Computed values

1. gallium nitride (GaN), fluorine–indium defect pair (F(i)–In(Ga)), charge 0, spin 1/2, about C1 symmetry, nucleus: Ga with 4 N at 1.93 to 1.99 Å and 1 F at 2.01 Å, 1.99 Å from the atom with the most spin: hybrid DFT (HSE06) (remark: this charge is never the stable one) ⁶⁹Ga quadrupole coupling constant -17.0 MHz, asymmetry parameter of the electric-field-gradient (EFG) tensor 0.77, Voronoi spin population of the atom -0.008 electrons, s-orbital spin population in the atom's PAW sphere -0.003 electrons, p-projected spin magnetization within the atom's PAW sphere -0.008 electrons, d contribution to the site's PAW-sphere spin magnetisation 0.001 electrons
2. β-gallium oxide (C2/m, #12), magnesium–fluorine defect pair (Mg(Ga)–F(O)), charge +1, spin 1/2, on the O site with 3 Ga at a mean 1.91 Å and the Ga site with 6 O at a mean 2.00 Å, about C1 symmetry, nucleus: Ga with 4 O at 1.80 to 1.92 Å, 1.92 Å from the atom with the most spin: DD-PBE0 on HSE06 geometries ⁶⁹Ga quadrupole coupling constant 34.1 MHz, Voronoi spin population of the atom -0.005 electrons